We ran r²SCAN+rVV10 on Ag2HgSnBr6 in R3 and found that its mean Bader basin volume (Ag) is 20.1 Å³, its mean Bader basin volume (Hg) is 21.6 Å³, its mean Bader basin volume (Sn) is 23.2 Å³ and its mean Bader basin volume (Br) is 33.9 Å³.
When Ra(BF4)2 in C2/m is calculated with DFT (r2SCAN), the hole mass (along b) is 9.8 m_e and the hole mass (at 4° from a) is 16 m_e.
We ran DFT (r2SCAN) on Ag2MnCr2S6 in C2/m and found that its elastic constant (C44) is 0.9 GPa, its elastic constant (C55) is 5.4 GPa, its elastic constant (C66) is 40.8 GPa, its elastic constant (C15) is 5.3 GPa, its elastic constant (C25) is 5.4 GPa and its elastic constant (C35) is 25.0 GPa.
We ran DFT (r2SCAN) on HfZr2NiAg2Al3 in Amm2 and found that its energy of formation is -0.40 eV per atom.
When MnV4O12 in P1 is calculated with r²SCAN+U, the elastic constant (C11) is 184 GPa, the elastic constant (C12) is 43.8 GPa, the elastic constant (C13) is 39.4 GPa, the elastic constant (C22) is 177 GPa, the elastic constant (C23) is 80.2 GPa and the elastic constant (C33) is 125 GPa.
When La8CoMn7O24 in Pm-3m is calculated with hybrid DFT (HSE06), the calculated band gap is 0.00 eV.
When RbCuBr3 in I4/mmm is calculated with r²SCAN+U+rVV10, the energy of formation is -1.07 eV per atom.
When BaCa2Pt in Cmcm is calculated with DFT (r2SCAN), the shear modulus is 11.6 GPa, the Young's modulus is 29.6 GPa, the Poisson ratio is 0.28, the density is 4.84 g/cm³, the hydrostatic bulk modulus is 20.3 GPa and the universal anisotropy index is 0.71.
When Ta5Nb2Ni6 in R-3m is calculated with DFT (r2SCAN), the field gradient Vzz (Nb) is -2.75 ×10²¹ V/m², the field gradient's asymmetry (Nb) is 0.00, the quadrupole coupling size (Nb) is 21.3 MHz, the highest NQR line (Nb) is 3.54 MHz, the field gradient Vzz (Ni) is 0.79 ×10²¹ V/m² and the field gradient's asymmetry (Ni) is 0.56.
When LaMgAg2 in R-3m is calculated with DFT (r2SCAN), the states at the Fermi level per eV per atom of its element (La 5d) is 1.87, the states at the Fermi level per eV per atom of its element (La 4f) is 0.13 and the states at the Fermi level per eV per atom of its element (Ag 4d) is 0.060.
We ran DFT (r2SCAN) on Ba3WO6 in P-1 and found that its shear modulus is 27.1 GPa, its Young's modulus is 73.5 GPa, its Poisson ratio is 0.35, its density is 6.61 g/cm³, its hydrostatic bulk modulus is 81.7 GPa and its universal anisotropy index is 2.3.
When Hf3CrB7 in Cmcm is calculated with DFT (r2SCAN), the energy of formation is -0.90 eV per atom.